DFT results

When atomic F adsorbed on Ge(100)-(2×1), with one OH and one H on each dimer, and every OH on the same side of the row (coverage 0.78 per nm²) is calculated with r2SCAN+rVV10 (remark: a bond of the surface opens), the shortest bond from adsorbate F to surface Ge is 1.80 Å and the shortest hydrogen bond (O-H···F, from the surface's H to the acceptor) is 2.00 Å.